DFT results

formula & system & method & remark & result \\
\hline
bare (110) face of NiAl & C atom (bonded to H and 2 C, and to Ni of the surface) of intact adsorbed MgCp2, surface coverage 1.08 nm⁻² & r²SCAN ΔSCF on r²SCAN+rVV10 geometries & not checked against measurements; partly dissociated, with a bond stretched by over 18% & core-level C 1s binding-energy shift (relative to C bonded to H, 2 C and Mg in gaseous MgCp2, after adding the adsorbate-free surface's work function) -1.13 eV; initial-state part of the C 1s shift (relative to C bonded to H, 2 C and Mg in gaseous MgCp2, after adding the adsorbate-free surface's work function) 1.45 eV; final-state (screening) part of the C 1s shift (relative to C bonded to H, 2 C and Mg in gaseous MgCp2, after adding the adsorbate-free surface's work function) -2.58 eV \\
pristine (010) facet of Pnma NiSi (smallest lattice constant b) & C atom (in C2H5Ga; bonded to 3 H and C) of reacted GaEt3 (split into C2H5Ga (on Ni) and 2 × C2H5 (on Si)), surface coverage 0.89 nm⁻² & RPBE ΔSCF on r²SCAN+rVV10 geometries & not checked against measurements; the thin slab distorts; the surface is metastable, as it has a lower form; other products may be lower & ΔE$_{B}$(C 1s) relative to C bonded to 3 H and C in GaEt3(g), after adding the adsorbate-free surface's work function Φ -0.70 eV \\
clean (100) surface of silicon with p(2×2) ordering of buckled dimers & C atom (in C4H10AlO; bonded to 3 H and Al) of reacted AlMe2(OiPr) (split into C4H10AlO (on Si) and CH3 (on Si)), surface coverage 0.85 nm⁻² & r²SCAN ΔSCF on r²SCAN+rVV10 geometries & not checked against measurements; other products may be lower & C 1s photoelectron binding-energy shift ΔE$_{b}$, taking C bonded to 3 H and Al in gaseous Me2Al(O-i-Pr) as zero -0.51 eV; initial-state part of the C 1s shift (relative to C bonded to 3 H and Al in gaseous AlMe2(OiPr)) 1.46 eV; final-state (screening) part of the C 1s shift (relative to C bonded to 3 H and Al in gaseous AlMe2(OiPr)) -1.97 eV \\
bare cubic TaN(100), distorted & C atom (bonded to H and 2 C, and to Ta of the surface; C-C 1.37 to 1.49 Å, C-surface Ta 2.78 Å; one of 2 alike) of intact adsorbed pyridine, coverage 0.65 per nm² & RPBE ΔSCF on r²SCAN+rVV10 geometries & not checked against measurements; the thin slab distorts; the surface is metastable, as it has a lower form; the slab is probably too thin, so it may be 0.4 eV off & core-level C 1s binding-energy shift (relative to C bonded to H and 2 C in gaseous pyridine, 1.39 and 1.39 Å from its heavy neighbours, after adding the adsorbate-free surface's work function) -2.91 eV \\
bare C54-TiSi2(001) & C atom (in CH3; bonded to 3 H, and to Si of the surface) of reacted InMe3 (split into C2H6In (on Si and Ti) and CH3 (on Si)), coverage 0.64 per nm² & RPBE ΔSCF on r²SCAN+rVV10 geometries & not checked against measurements; the thin slab distorts; the surface is metastable, as it has a lower form; other products may be lower & ΔBE(C 1s) vs. C bonded to 3 H and In in InMe3(g) (adsorbate-free surface work function added) -1.51 eV \\
clean (111) surface of rhodium & C atom (bonded to 2 C and 2 Co) of intact adsorbed dicobalt hexacarbonyl tert-butylacetylene, surface coverage 1.01 nm⁻² & r²SCAN ΔSCF on r²SCAN+rVV10 geometries & not checked against measurements; at best metastable, as a reacted form is lower & core-level C 1s binding-energy shift (relative to C bonded to 2 C and 2 Co in gaseous CCTBA, after adding the adsorbate-free surface's work function) -1.49 eV; initial-state part of the C 1s shift (relative to C bonded to 2 C and 2 Co in gaseous CCTBA, after adding the adsorbate-free surface's work function) 0.67 eV; final-state (screening) part of the C 1s shift (relative to C bonded to 2 C and 2 Co in gaseous CCTBA, after adding the adsorbate-free surface's work function) -2.16 eV \\
pristine (0001) facet of α-phase Al$_{2}$O$_{3}$ & C atom (bonded to 3 H and Si; one of 3 alike) of intact adsorbed SiMe3(NMe2), surface coverage 0.73 nm⁻² & r²SCAN ΔSCF on r²SCAN+rVV10 geometries & not checked against measurements & C 1s core-level shift relative to C bonded to 3 H and one Si in gas-phase SiMe3(NMe2) -0.28 eV; initial-state contribution to the C 1s core-level shift relative to C bonded to 3 H and Si in gas-phase SiMe3(NMe2) 0.59 eV; final-state term of ΔE$_{B}$(C 1s) relative to C bonded to 3 H and Si in gaseous (CH3)3SiN(CH3)2 -0.87 eV \\
hydroxylated α-cristobalite SiO$_{2}$(101) (single silanols, 4.9 OH/nm²) & C atom (in C6H19AlN3; bonded to 3 H and N; C-N 1.48 Å; one of 2 alike) of reacted Al(NMe2)3 (turned into C6H19AlN3 (with H from the slab, on O)), surface coverage 0.61 nm⁻² & r²SCAN ΔSCF on r²SCAN+rVV10 geometries & not checked against measurements; other products may be lower & binding-energy shift of the C 1s photoelectron peak relative to C attached to 3 H and one N in gaseous tris(dimethylamino)alane 0.80 eV; initial-state part of the C 1s shift (relative to C bonded to 3 H and N in gaseous Al(NMe2)3) 1.36 eV; final-state (screening) part of the C 1s shift (relative to C bonded to 3 H and N in gaseous Al(NMe2)3) -0.56 eV \\